First-principles data

RPBE//r2SCAN+rVV10 gives the reaction Al* + CH3CN(g) → Al(CH3CN)* at the added Al atom (originally bonded to 5 F) on α-AlF3(01-12) with one extra AlF3 formula unit (cell area 1.92 nm²) (remark: not checked against measurements; a state may be metastable) a reaction energy of the ligand's uptake of -0.43 eV.
RPBE//r2SCAN+rVV10 predicts that the reaction HfCl2* + F* + SiCl4(g) → HfCl3* + SiFCl3(g) at a top Hf atom (originally bonded to 6 F; already out on the surface, 6.3 Å from its lattice site) on surface-fluorinated monoclinic HfO2(-111) (F coverage: 18.3 atoms/nm²) (reconstructed surface, 1.31 nm² cell) (remark: not checked against measurements; the surface has many rebuilt forms, and lower ones may exist; the surface is metastable, as it has a lower form) has a reaction energy of the ligand's uptake of -0.10 eV.
RPBE//r2SCAN+rVV10 gives the reaction Ga(acac)* + F* + Hacac(g) → Ga(acac)2* + HF(g) at a top Ga atom (originally bonded to 6 F) on GaF3(01-12) at its sixfold site (2.01 nm² cell) (remark: not checked against measurements; a state may be metastable) a reaction energy of the ligand's uptake of 1.35 eV.